First-principles data

LAK gives TiHfCN [P4/mmm] (-0.8% (100) biaxial strain) a density of states within about 0.2 eV of the Fermi level of 0.282 states/eV per atom and a mean Fermi velocity of 7.001 10⁵ m/s.
PBE gives AgInSeTe [I212121] (-1.6% biaxial strain in the (001) plane) a volume of 31.6 Å³ per atom.